With r2SCAN-D4//ωB97X-D3(BJ), we obtain for the gas-phase dissociative electron attachment e⁻ + PMe2(NHtBu) → PMe(NHtBu)⁻ + CH3 (remark: not checked against measurements) a thermochemical threshold energy at 0 K of 2.28 eV.
With HSE06 on r2SCAN geometries, we obtain for an In atom (bonded to 5 O; 2.76 Å from the defect) at interstitial H (charge -1; as a hydroxyl; nearest metals Ga at 2.5 Å, Ga at 2.7 Å, In at 2.8 Å, In at 3.0 Å and Ga at 3.2 Å) in a-InGaZnO (In:Ga:Zn = 2:3:1) (remark: such values missed their lab check, which had only other elements; a learned potential made the glass; it may ionize in a larger cell; metals trap two of the electrons, and in HSE06 such forms are almost never as stable as charge +1; the sign means little, as η is near 1) a quadrupole coupling C_Q of ¹¹⁵In of -101 MHz.
With rev-vdW-DF2, we obtain for a substitutional B atom in the topmost atomic layer of the stepped Rh(211) surface (B moves off-site on relaxation) (remark: this method missed its lab check on pure metals) a substitution energy (B taken from gaseous BH3 minus 3/2 H2, Rh returned to solid Rh) of -1.65 eV and a segregation energy (from the like site 4.5 Å deep, negative if this site is favored) of -1.80 eV.
Calculations on BCl$_2$(NH$_3$) → BCl$_2$ + NH$_3$ (gas phase) with B2GP-PLYP-D3(BJ)//ωB97X-D3(BJ) (remark: not checked against measurements) yield a bond dissociation energy at 0 K of 1.05 eV.